Pt3AgCu4 (Pmm2) (-3% uniaxial strain along [010]) was studied in DFT-HSE06, where its computed E_gap equals 0.00 eV.
Within evGW0@r2SCAN, 2H-YCuO₂ (-1.2% equibiaxial strain in (10-10)) is found to have a computed E_gap of 3.76 eV. Experiment gives unstrained YCuO2 (phase not stated) an optical gap of 3.5 eV.
Nb₂FeNi₉ (P4/mmm, #123) (lattice parameters set to Zr₂FeNi₉ values) was studied in r2SCAN+rVV10, where its computed E_gap equals 0.00 eV.
Cs₃NbO₄ (Imm2, #44) (+1.5% equibiaxial strain in (001)) was studied in vdW-DF, where its computed E_gap equals 3.35 eV.
Within TM, MnFeSe₂ (P-4m2, #115) (+3% uniaxial deformation along [001]) is found to have a computed E_gap of 0.00 eV.
Within HSE06@PBE, ordered Al₀.₅Ga₀.₅N (P3m1, #156) is found to have a computed E_gap of 4.10 eV.
Within rev-vdW-DF2, PbClI (C2/m) is found to have a computed E_gap of 2.41 eV.
InScAl₂N₄ (I-4m2, #119) (lattice parameters set to YScAl₂N₄ values) was studied in DFT-HSE06, where its computed E_gap equals 2.79 eV.
rock-salt AlN (+0.75% uniaxial deformation along [001]) was studied in DFT-HSE06, where its computed E_gap equals 5.97 eV. As measured, unstrained AlN (2H, P63mc) has a band gap of 6.2 eV (direct).
Co₂Pd₂Ni₃ (Cm, #8) (+1.5% shear deformation between [010] and [100]) was studied in DFT-HSE06, where its computed E_gap equals 0.00 eV.
Ba₂SrFe₃O₉ (P-3m1, #164) (+0.75% shear deformation between [11-20] and [1-100]) was studied in PBEsol+DMFT, where its computed E_gap equals 0.00 eV.
C₁₄H₁₄N₄S₆ (P-1, #2) was studied in HSE06+D3(BJ), where its computed E_gap equals 1.18 eV.
Within r2SCAN+rVV10, Ge2Bi2S2Te3 (R3m) (+0.8% biaxial strain in the (0001) plane) is found to have a computed E_gap of 0.66 eV.
NaCdPbSb (F-43m, #216) was studied in DFT-r2SCAN, where its computed E_gap equals 0.00 eV.
Nb2Co3Zn2 (R-3m) (no spin) was studied in r2SCAN-L, where its computed E_gap equals 0.00 eV.
InAl₃P₃As (Pmm2, #25) was studied in PBEsol0, where its computed E_gap equals 2.70 eV.
Within r2SCAN+D3(BJ), As₆S₂Te₇ (C2/m, #12) (lattice parameters set to Sb₆S₂Te₇ values) is found to have a computed E_gap of 0.26 eV.
In₂Al₄As₅Sb (P3m1, #156) (at a pressure of 2 GPa) was studied in B3PW91, where its computed E_gap equals 1.61 eV.
Sr2CuCrO3S (Pmmn) (spins up-down-up-down) was studied in M08-HX (remark: doubtful), where its computed E_gap equals 5.22 eV.
Hf₂ZrVN₄ (Pmmm, #47) (lattice parameters set to Hf₂ZrTiN₄ values) was studied in optB86b-vdW, where its computed E_gap equals 0.00 eV.
InAl₂GaSb₃As (Pm, #6) (+2% equibiaxial strain in (001)) was studied in DFT-HSE06, where its computed E_gap equals 0.20 eV.
Within N12-SX, ordered NiS₀.₅Se₀.₅ (P-4m2, #115) (remark: doubtful) is found to have a computed E_gap of 1.19 eV.
A sheet of AsSbSeTe2 was studied in HSE06@PBE, where its computed E_gap equals 0.88 eV.
ordered TiSe₁.₂₅S₀.₇₅ (Pm, #6) (lattice parameters set to Hf₄Se₅S₃ values) was studied in rev-vdW-DF2, where its computed E_gap equals 0.17 eV.